First-principles data

GeRhS (#14) was studied in SCAN, where its E_form equals -0.62 eV/atom.